Calculated properties

With r²SCAN, we obtain for the Zn-Tl compound ZnTl₂ (I4/mcm) (on the lattice of ZnIn2) a density of electronic states g(E) within roughly 0.2 eV on either side of the Fermi level of 0.361 states/eV per atom. With HLE17, we obtain for W₃S₂Se₄ (P3m1) (on the lattice of Pt3S2Se4) a density of electronic states g(E) within roughly 0.2 eV on either side of the Fermi level of 0.654 states/eV per atom. With PBEsol, we obtain for In2Al3P5 (R-3m) a density of electronic states g(E) within roughly 0.2 eV on either side of the Fermi level of 0.423 states/eV per atom. Calculations on the Mn-Ir-Ga compound MnIr₂Ga (P4/mmm) with BLYP yield a density of electronic states g(E) within roughly 0.2 eV on either side of the Fermi level of 0.476 states/eV per atom, a spin polarisation of the electronic states near the Fermi level of 93.30 % and a maximum atom-resolved spin moment of 3.349 μ_B. With PBEsol, we obtain for Ga₄PSb₃ (Cm) a density of electronic states g(E) within roughly 0.2 eV on either side of the Fermi level of 0.040 states/eV per atom. Calculations on the Ca-Li-Al compound CaLiAl (P6̄2m) with HSE06 (remark: doubtful) yield a density of electronic states g(E) within roughly 0.2 eV on either side of the Fermi level of 0.793 states/eV per atom. Calculations on HfV₂C₂N (P3m1) with r²SCAN yield a density of electronic states g(E) within roughly 0.2 eV on either side of the Fermi level of 0.355 states/eV per atom, a free-carrier plasma energy averaged over all directions of 3.452 eV, an intraband plasma frequency ωp (E ∥ ab) of 4.007 eV, an unscreened plasma frequency along c of 1.909 eV, a ρ0λ averaged over transport directions of 15.73 10⁻¹⁶ Ω m² and a product of resistivity and electron mean free path in the ab plane of 11.81 10⁻¹⁶ Ω m². Calculations on CoPt2Pd2 (I4mm) with PBEsol yield a density of electronic states g(E) within roughly 0.2 eV on either side of the Fermi level of 1.295 states/eV per atom, a spin polarisation of the electronic states near the Fermi level of -22.89 %, a polycrystalline shear modulus in the Voigt-Reuss-Hill approximation of 90.97 GPa, a Hill-averaged Young's modulus of 242.2 GPa, a stiffness matrix element C11 of 419.6 GPa and a stiffness matrix element C12 of 120.8 GPa.